Calculated properties

formula	space group	case	functional	remark	result
hydroxylated (-111) face of monoclinic-phase HfO2 with singly coordinated OH at 2.3 nm⁻² and bridging OH at 2.3 nm⁻²	-	band of the skeletal bend at CH bonded to two C and Ru (mixed with the antisymmetric Ru-C stretch of CH bonded to two C and Ru; one mode per cell) at the reacting site after the step O-H* + Ru(EtCp)(dmpd) → O-Ru(EtCp)* + Hdmpd (dmpd = 2,4-dimethylpentadienyl), supercell cross-section 1.3 nm²	rev-vdW-DF2	such values missed their lab check in r2SCAN+rVV10; the product may have lower forms	harmonic frequency ω 566 cm⁻¹
Ir(111)-(2×2)-O (θ = 1/4, fcc sites)	-	surface Ir atom (bonded to 9 Ir, and to S of the adsorbate; 1.0 Å below the adsorbate-free surface's top heavy atom) beside intact adsorbed SF4, coverage = 0.98/nm2	PBEsol ΔSCF on r²SCAN+rVV10 geometries	its lab check passed, but had no case like this; at best metastable, as a reacted form is lower	Ir 4f7/2 binding energy (referenced to the Fermi level, calibrated to one measured line) 60.54 eV; Ir 4f7/2 binding energy shift relative to the substrate peak -0.27 eV
a Si dangling bond (backed by one Ge, one O and one Si) near the interface of SiO2 on Si0.5Ge0.5(001) strained to Si	-	0.7 Å into the Si0.5Ge0.5 from interface 2, total charge 0, reaction: Si• + HF → Si-F + H	HISS	one path at one site in one model; the released atom ends up bonded, not free; an end point may not be fully relaxed; more than one step, with one saddle converged; not checked against measurements	ETS relative to neutral DB + HF(g) 0.79 eV
[Ta(C4H3O6)(OH)4]²⁻(aq)	-	distorted octahedral, singlet, ligand bound by 1 alcohol O and 1 carboxyl O, protonated at alcohol O; ligand, in any protonation state: L-tartrate	ωB97M-V/SMD//B3LYP-D4 with no outer waters	-	Ta charge in Knizia's intrinsic atomic orbital scheme 1.98 e; IAO group charge of (2R,3R)-tartrate -2.13 e; average intrinsic atomic orbital (IAO) charge per OH ligand -0.46 e; maximum hydrogen IAO charge 0.413 e
clean RuAl(110) surface	-	surface Ru atom (bonded to 6 Al and 4 Ru, and to 2 C of the adsorbate; 0.1 Å above the adsorbate-free surface's top heavy atom; one of 2 alike) beside intact adsorbed Pt(MeCp)Me3, coverage = 1.00/nm2	RPBE ΔSCF on r²SCAN+rVV10 geometries	its lab check passed, but had no case like this; partly dissociated, with a bond stretched by over 18%; its calibration, in a metal, may not carry over; at best metastable, as a reacted form is lower	Ru 3d5/2 binding energy (referenced to the Fermi level, calibrated to one measured line) 278.90 eV
hafnium zirconate (HfZrO4)	No. 7	defect pair of an O monovacancy and Ta substituting for Hf (VO–TaHf), polar orthorhombic phase, Hf and Zr in alternate (001) planes, charge +1, on the O site with 2 Hf at 2.13 to 2.25 Å and 2 Zr at 2.13 to 2.26 Å, atom: O with 1 Ta at 1.93 Å, 1 Hf at 2.20 Å and 1 Zr at 2.24 Å, 1.9 Å from the defect	HSE06 ΔSCF on r²SCAN geometries	such values missed their lab check	O 1s core-level shift relative to the same site in the perfect crystal 0.44 eV; O 1s BE shift referenced to the mean over O sites in the pristine host 0.20 eV
Co in place of one Ru atom 3.0 Å below the Ru(10-10) surface	-	-	rev-vdW-DF2	its moment differs between functionals, so its structure may too; a lower magnetic state may have been missed	Δm_tot of the slab 0.0 μ_B
zircon-type hafnium orthosilicate	-	defect pair of a Hf monovacancy and Ti substituting for Hf (VHf–TiHf), charge -1, spin 1/2, about C1 symmetry, nucleus: Hf with 8 O at 1.97 to 2.36 Å, 2.36 Å from the atom with the most spin	PBEsol on HSE06 geometries	this charge is never the stable one; the isotropic part lacks core polarization	A_iso(¹⁷⁷Hf) -11.2 MHz; dipolar ¹⁷⁷Hf hyperfine coupling constant T (A∥ = a_iso + 2T) -0.48 MHz
V_C near the SiO2/4H-SiC(1-100) interface	-	on the 4H-SiC side, 3.7 Å from interface 1, site with 4 Si nearest neighbors	HSE06	one site in one model; this method missed its lab check	U_eff (q = +1) 0.28 eV; U_eff (q = 0) 1.12 eV; U_eff (q = -1) 0.08 eV
transfer of one hydrogen atom from SiHCl3* to the surface, leaving SiCl3*, on CoSi(100) (Co/Si-terminated, 3.4 preadsorbed CH2CHCH2/nm²)	-	cell cross-section 1.17 nm^2	optB88-vdW//rev-vdW-DF2	the same calculation in rev-vdW-DF2 missed its lab check on clean surfaces' barriers; the layer rearranges into a higher form than its reference, and a lower one may exist; the clean surface's value is doubtful	TS energy shift, covered minus clean surface, gas-referenced 0.30 eV
single Hf adatom at an A step (with a square microfacet) of Pt(111)	-	-	RPBE	the adatom is metastable, as it's lower once it enters or rearranges the surface	energy change for attachment to the step from the lower terrace, relative to the terrace site -1.372 eV
Rh(EtCp)(chd)/NH3 thermal ALD process for Rh on Rh(100)	-	doses: 10 Pa for 2 s then 100 Pa for 10 s, with 5 s purges, chd: 1,3-cyclohexadiene	a mean-field microkinetic model on rev-vdW-DF2 (worse than guessing on published processes)	this model missed its lab check; the model has no sink for the precursor's carbon, so any that stays limits growth; saturation is unsure, as dense layers rebuild the surface; no growth of Rh, with solid C favoured; that may be false, as this functional puts deposition too far uphill	net Rh growth per cycle at 100 °C 0.00 atoms/nm²; net Rh growth per cycle at 200 °C 0.00 atoms/nm²; net Rh growth per cycle at 300 °C 0.00 atoms/nm²; net Rh growth per cycle at 400 °C 0.046 atoms/nm²
Si2N2O	Cmc21	Al on Si's site next to B on Si's site, charge +1, spin 3/2, about C1 symmetry, nucleus: Al with 1 O at 1.67 Å and 3 N at 1.79 to 1.90 Å, part of the defect, 1.89 Å from the atom with the most spin	HSE06	the isotropic part lacks core polarization	aluminum-27 A-tensor principal value closest to zero -16.6 MHz; intermediate-magnitude principal value of the ²⁷Al hyperfine tensor -17.2 MHz; aluminum-27 A-tensor principal value with the largest magnitude -17.7 MHz
hexagonal gallium(III) nitride	-	Ir interstitial defect (Ir(i)), charge +2, spin 1/2, about Cs symmetry, nucleus: Ga with 4 N at 1.92 to 1.96 Å, 5.45 Å from the atom with the most spin	PBEsol on HSE06 geometries	this charge is never the stable one	⁶⁹Ga nuclear quadrupole coupling eQV_zz/h -10.0 MHz; Voronoi atomic spin population ρ 0.005 electrons
gas-phase addition pathway from Ta((CH3)3CN)(N(CH3)2)3 + Si2H6 to Ta(SiH3NC(CH3)3)(N(CH3)2)3(SiH3)	-	-	ωB97X-D3(BJ)	-	Hirshfeld partial charge on Ta in the reaction product 0.60 e; Hirshfeld atomic charge of the silicon at the reaction centre in the product 0.31 e
Si(111), with one OH on each top Si atom	-	reaction O-H* + AlMe3 → O-AlMe2* + CH4 (first ligand exchange), slab area 1.15 nm² per cell	r²SCAN+rVV10	its k-points omit Γ, so the gap may be too wide	slab ε_LUMO referenced to the vacuum level (after the step, any evolved gas removed) -3.66 eV
reaction CuCl* + H* → Cu* + HCl* on Al-terminated θ-CuAl2(001) precovered with 19.2 H per nm²	-	cell cross-section 1.46 nm^2	RPBE//rev-vdW-DF2	the surface itself rearranges; the layer rearranges into a higher form than its reference, and a lower one may exist	Ea relative to separately adsorbed reactants 2.26 eV; Ea,rev (from separately adsorbed products) 1.46 eV
clean α-quartz SiO2(0001), reconstructed with Si–O–Si bridges	-	Cl atom (bonded to Al; one of 3 alike) of intact adsorbed AlCl3, coverage = 0.70/nm2	r²SCAN on r²SCAN+rVV10 geometries	-	Bader effective charge of chlorine in the ground state -0.79 e; q_Bader(Cl) with the core hole (hole charge included) 0.04 e; gain in QTAIM electron population of the adsorbate due to the core hole (exaggerates the charge transfer) 0.07; initial-state ΔBE(Cl 2p3/2) range across like atoms (max − min) 0.10 eV
GeSe with an amorphous structure	-	reaction Ge-Se + CH3OH → Ge-OCH3 + H-Se of one molecule with one Ge-Se bond, at one 2.4 Å bond picked as typical, with the attacked Ge bonded to 2 Se and 2 Ge, and the leaving Se to 2 Ge at an angle of 96° to the bond, in the product	r²SCAN+rVV10	a learned potential made the glass; the search may have missed a lower form	net atomic charge on the attacked Ge (Bader) 0.82 e; Bader charge on the leaving Se atom -0.18 e; q_Bader(O of the molecule) -1.18 e; atoms-in-molecules (AIM) net charge of the transferred hydrogen -0.07 e
AlN(10-10) with all Al on-top sites singly occupied by NH2 and all N on-top sites by H	-	band of the symmetric N-H stretch of hydrogen-bonded NH2 bonded to Al and Hf (one mode per cell) at the reacting site after the step N-H* + N-Hf(NH2)3* → (N)2Hf(NH2)2* + NH3 (earlier: HfCl4 binds at N-H and loses Cl as HCl, then NH3 replaces the grafted group's Cl with NH2, releasing HCl (three times)), supercell cross-section 0.9 nm²	PBEsol	the product may have lower forms	mean bond distance of the stretching bonds 1.038 Å
gaseous SiCl2(NEt2)	-	name: dichloro(diethylamido)silicon	binary-encounter-Bethe (BEB) theory on G0W0 levels//ωB97X-D3(BJ)	not checked against measurements	total electron-impact ionization cross section Q_ion(8 eV) 0.00298 Å²; total electron-impact ionization cross section Q_ion(10 eV) 0.308 Å²; total electron-impact ionization cross section Q_ion(12 eV) 0.857 Å²; total electron-impact ionization cross section Q_ion(15 eV) 3.34 Å²; total electron-impact ionization cross section Q_ion(20 eV) 8.88 Å²; total electron-impact ionization cross section Q_ion(30 eV) 16.7 Å²
Int2 of Si-Si bond breaking in Si(OH)3-SiF3 by HF2⁻ in aqueous solution (cluster model of silicon)	-	3 further explicit waters, etchant at 1 mol/L, associative path; at this point: with the bond broken and a new group on the center	ωB97M-V/SMD//B3LYP-D4	-	partial charge on the central Si from IAO population analysis 2.00 e; IAO partial charge of the leaving silicon atom 0.97 e; Wiberg bond order (WBO) of the new silicon–fluorine bond 0.61
amorphous oxide of In and Ga in the atomic ratio 1:1	-	Ga atom (bonded to 5 O; 3.75 Å from the defect) at an O vacancy with one H 3.0 Å away (charge +1; as H on metal; the missing O was bonded to 2 In and 2 Ga; the metals nearest to the vacant site are In at 2.2 Å, Ga at 2.4 Å, Ga at 2.4 Å, In at 2.8 Å and Ga at 3.4 Å)	r²SCAN	such values missed their lab check; a learned potential made the glass	⁷¹Ga NMR quadrupolar coupling parameter C_Q 12.9 MHz; quadrupole asymmetry parameter η 0.38
a-InGaZnO4 functionalized with OH at 6.9 groups/nm²	-	Sn atom (in C2H7O3Sn; bonded to 3 O, and to 2 O of the surface) of the adsorbed product of the step O-Sn(OMe)3* + H2O → O-Sn(OH)(OMe)2* + MeOH (earlier: Sn(OMe)4 monomer binds at O-H and loses OMe as MeOH), coverage = 0.86/nm2	r²SCAN ΔSCF on r²SCAN+rVV10 geometries	not checked against measurements; one small patch, and a learned potential made the glass; the surface is metastable, as it has a lower form; the product may have lower forms	core-level Sn 3d5/2 binding-energy shift (relative to Sn bonded to 4 O in gaseous Sn(OMe)4) -1.07 eV; initial-state part of the Sn 3d5/2 shift (relative to Sn bonded to 4 O in gaseous Sn(OMe)4) -0.01 eV; final-state (screening) part of the Sn 3d5/2 shift (relative to Sn bonded to 4 O in gaseous Sn(OMe)4) -1.06 eV